Simulation summary

Within DFT-r2SCAN, SrZn5 (Pnma) is found to have a magnetic moment of 0.00 μB per atom.
Within DFT-PBEsol, Sc2TiTc3 (P-3m1) is found to have a magnetic moment of 0.00 μB per atom.
BiInS2Cl2 (P21/m) was studied in optB86b-vdW, where its magnetic moment equals 0.00 μB per atom.
orthorhombic CrS (Pbcm) was studied in DFT-HSE06, where its magnetic moment equals 0.00 μB per atom.
Within rev-vdW-DF2, orthorhombic BPS4 (I222) is found to have a magnetic moment of 0.00 μB per atom.
Within DFT-r2SCAN, SrTl2In (P4/mmm) is found to have a magnetic moment of 0.00 μB per atom.
Within r²SCAN+rVV10, orthorhombic AgBr (Cmcm) is found to have a magnetic moment of 0.00 μB per atom.
tetragonal HgCa3C2 (P4/mmm) was studied in DFT-r2SCAN, where its magnetic moment equals 0.00 μB per atom.
monoclinic Y2SrSe4 (P2/m) was studied in r²SCAN+rVV10, where its magnetic moment equals 0.00 μB per atom.
Within DFT-HSE06, BiHg2BeF7 (P-1) is found to have a magnetic moment of 0.00 μB per atom.
Within r²SCAN+rVV10, α-Cs2MoO4 (Pnma) is found to have a magnetic moment of 0.00 μB per atom.
Within r²SCAN+rVV10, ScGaOBr2 (Cmcm) is found to have a magnetic moment of 0.00 μB per atom.
Within DFT-r2SCAN, Li2MgSn3 (P-3m1) is found to have a magnetic moment of 0.00 μB per atom.
orthorhombic ordered Rb0.5Na0.5NbO3 (Amm2) was studied in DFT-r2SCAN, where its magnetic moment equals 0.00 μB per atom.
LaNi2Ge (R-3m) was studied in DFT-r2SCAN, where its magnetic moment equals 0.00 μB per atom.
Ag2GaSe2I (Cc) was studied in r²SCAN+rVV10, where its magnetic moment equals 0.00 μB per atom.
Within DFT-r2SCAN, hexagonal CdHg2 (P6_222) is found to have a magnetic moment of 0.00 μB per atom.
Within r²SCAN+rVV10, Fr3BiBr6 (P42/m) is found to have a magnetic moment of 0.00 μB per atom.
Within DFT-r2SCAN, trigonal Th3Li2K2P4 (P3m1) is found to have a magnetic moment of 0.00 μB per atom.
When MnRh2Ge (Fm-3m) is measured, the saturation moment per atom is 1.16 μB (L2_1 Heusler). Within DFT-r2SCAN, Heusler MnRh2Ge is found to have a magnetic moment of 1.25 μB per atom.
Within DFT-r2SCAN, orthorhombic Bi3Ni3Ti2K (Imm2) is found to have a magnetic moment of 0.00 μB per atom.
Pt2HgZn (Pmmm) was studied in DFT-r2SCAN, where its magnetic moment equals 0.00 μB per atom.
Within DFT-r2SCAN, hexagonal TaYB4 (P6/mmm) is found to have a magnetic moment of 0.00 μB per atom.
Within DFT-r2SCAN, orthorhombic AlLiC (Pnma) is found to have a magnetic moment of 0.00 μB per atom.